Task: estimate the SCAN result for the (110) surface of fluorite-type SrCl2 (space group Fm-3m) (17.1 Å film).
Answer: CBM depth below vacuum 1.2 eV

Task: estimate the GGA-PBEsol result for Sc4MgZnO8 (space group F-43m, no. 216).
Answer: electron effective mass m* 0.56 m0

Q: What does rev-vdW-DF2 give for a substitutional vanadium impurity at the Mo site (site 4 of 4) in MoSTe (space group P3m1, no. 156) (8.33% V)?
A: The computed energy of the lowest unoccupied state relative to the highest occupied state is 0.000 eV.

Task: estimate the r²SCAN result for the V_Ga (q = 0) defect in CuPt-type GaInAs2 (28-atom cell).
Answer: computed widest band gap in the vicinity of the Fermi level 0.283 eV and computed energy of the lowest unoccupied state relative to the highest occupied state 0.000 eV
Experimentally, Ga0.5In0.5As (alloy, F-43m) has a band gap of 0.72 eV (polycrystal, 300 K, direct, n = 5e16 to 2.5e18 cm-3, photoconductivity).

Q: What does HSE give for MgZn5O6 (space group R3, no. 146)?
A: The computed widest band gap in the vicinity of the Fermi level is 2.812 eV and the computed energy of the lowest unoccupied state relative to the highest occupied state is 2.812 eV.

Task: estimate the MACE-MPA-0 (machine-learned potential) result for WIrO4 (space group P2_1/c, no. 14).
Answer: wavenumber of the lowest-lying optical phonon at the Brillouin zone centre (negative if imaginary) 95.73 cm-1

Task: estimate the GGA-PBEsol result for a (110) slab of full-Heusler VMn2Al (4.1 Å film) (remark: doubtful).
Answer: surface energy σ 2.6 J/m2

Task: estimate the r²SCAN+rVV10 result for MoReS2Se2 (space group P1, no. 1).
Answer: density of states within about 0.4 eV of the Fermi energy 0.387 states/eV per atom